Calculated properties

## NbOCl$_{3}$ (Imm2)
hybrid DFT (HSE06) results
calculated smallest direct band-gap energy E$_{g}$,dir: 3.85 eV

## AuZnGe (F-43m)
DFT (PBEsol) results
electron-phonon-coupling-weighted log-average phonon energy: 7.7 meV
λ$_{L}$ (clean limit): 36 nm
clean-limit coherence length: 924 nm
Fermi-surface variation of the superconducting energy gap Δ: 17 %
twice the first moment of the Eliashberg function α²F(ω): 89 meV²

## spinel Mg$_{2}$GeO$_{4}$
DFT (r2SCAN) results
density: 4.39 g/cc
cohesive energy per atom: 5.23 eV/atom
experimental value: density 4.389 g/cm³ (spinel, single crystal, 298 K)

## CuZn$_{4}$AsTe$_{3}$ (P6$_{3}$mc)
HSE06+D3 results
calculated E$_{g}$: 1.21 eV

## PbSn$_{2}$S$_{3}$ (I4/mmm)
r²SCAN+rVV10 results
ΔH$_{f}$: -0.51 eV/atom

## CuI (Fm-3m)
DFT (r2SCAN) results
ΔH$_{f}$: 0.04 eV/atom
experimental value: CuI (F-43m): formation enthalpy -67.8 kJ/mol, or -0.351 eV/atom (298.15 K)

## SnCdSCl2 (#63), gap: HSE06, wavelength: 589, thickness: 500
DFT (r2SCAN) results
calculated Kane energy at the minimum direct band gap: 0.09 eV

## gamma-MgH2 (Pbcn), (010) surface
DFT (r2SCAN) results
surface formation energy: 0.58 J/m²

## KAl$_{2}$TaO$_{6}$ (R$\bar{3}$), temperature: 300
Boltzmann equation in PET-MAD, on a structure that the potential relaxed and DFT didn't results
mean LTC at 300 K (phonon Boltzmann equation, machine-learned force field): 4.30 W/(m·K)
lattice thermal conductivity (LTC) along the highest-LTC direction, MLFF-based BTE, 300 K: 5.77 W/(m·K)
MLIP-BTE phonon thermal conductivity at 300 K, minimised over all directions: 1.35 W/(m·K)
MLIP-based Boltzmann-transport lattice thermal conductivity anisotropy (highest/lowest direction) at 300 K: 4.26
directionally averaged lattice thermal conductivity κ$_{L}$ of the isotopically pure crystal at 300 K from the phonon BTE with an ML potential: 4.31 W/(m·K)
MLIP-predicted mean relative line width of the phonon modes at 300 K from the Peierls-Boltzmann equation: 3.0 %

## Ti$_{2}$GaN (P6$_{3}$/mmc)
r²SCAN+rVV10 results
ΔH$_{f}$: -1.37 eV/atom

## Ac$_{2}$MgTiO$_{6}$ (P2$_{1}$/m)
hybrid DFT (HSE06) results
calculated smallest direct band-gap energy E$_{g}$,dir: 4.34 eV

## Ba(N3)F (P4/nmm)
DFT (r2SCAN) results
magnetic moment: 0.00 μB per atom

## Pd$_{3}$P$_{2}$S$_{8}$ (P$\bar{3}$m1)
a calculation of effective masses (r²SCAN on HSE06's structure, without spin-orbit coupling) results
average hole effective mass: 2.50 m_0
electron density-of-states effective mass: 1.54 m_0
m*$_{e}$ along the lightest axis: 0.96 m_0
heaviest principal electron mass: 1.06 m_0
interband spacing to the next-higher band at the electron band edge: 0.51 eV
hole density-of-states effective mass: 5.32 m_0

## Ru$_{2}$Be$_{3}$ (P4/mbm)
PBEsol, Reuss's bound at 300 K results
B$_{R}$ (300 K, PBEsol): 214.2 GPa

## TlHgF$_{2}$ (C2/m)
r²SCAN+rVV10 results
static dielectric constant κ: 13.4

## Ca$_{2}$N (R$\bar{3}$m)
r²SCAN+rVV10 results
minimum plasma frequency over polarization directions: 0.90 eV
solar absorptance α$_{s}$ (flat surface): 67 %
visible light transmittance of a 20 nm thick film: 49 %